Simulation summary

crystal & space group & system & functional & density of states within about 0.4 eV of the Fermi level [states/eV per atom] \\
\hline
Pt5Ni3Ge7Si & Pm & As substituting for Ge (site 7 of 7), 1 in 21 & optB88-vdW & 0.332 \\